DFT results

Task: estimate the GGA-PBEsol result for ordered Cs0.5K0.5LaO2 [C2/m, monoclinic].
Answer: net magnetization 0.00 Bohr magnetons per atom

Q: What does r²SCAN give for CsIn4SbAs [I-4m2] (no spin)?
A: The formation energy from the elements is -0.27 eV/atom.

Q: What does r2SCAN+rVV10 give for YBa2PO6 [Fm-3m, cubic]?
A: The frequency of the lowest Γ-point optical mode is 137 cm^-1 and the max. Gamma-point phonon frequency (incl. LO/TO splitting) is 769 cm^-1.

Task: estimate the r2SCAN, for the best-conducting or the mean polarisation result for TiSBr [Pmmn, orthorhombic].
Answer: first plasmon energy Ep (best-conducting or mean polarisation) 1.73 eV

Q: What does r2SCAN, of the electrons alone, at long wavelengths give for TiOF2 (titanyl fluoride) [C2, monoclinic]?
A: The index of refraction is 1.915 and the linear birefringence is 0.472.

Task: estimate the GGA-PBEsol result for VHf2LiN4 [I-4m2, tetragonal].
Answer: formation energy from the elements -1.45 eV/atom

Q: What does r²SCAN give for Zn2MgLa [P4/mmm, tetragonal]?
A: The formation energy from the elements is -0.20 eV/atom.

Task: estimate the r2SCAN+rVV10 result for InHg2AgTe4 [I-42m, tetragonal].
Answer: net magnetization 0.00 Bohr magnetons per atom

Task: estimate the HSE result for BaCu2O2 [I41/amd].
Answer: calculated energy gap 2.58 eV

Q: What does HSE give for Bi2OTe2 [R-3m, rhombohedral]?
A: The calculated smallest direct band-gap energy Eg,dir is 1.05 eV.

Q: What does rev-vdW-DF2 give for Tl2S (dithallium sulfide) [P42/mnm, tetragonal]?
A: The net magnetization is 0.00 Bohr magnetons per atom.

Task: estimate the r²SCAN result for Tl2Pd3Se2 [R-3m, rhombohedral].
Answer: r2SCAN resistivity of a square wire of width 8 nm at 300 K 104.1 μΩ·cm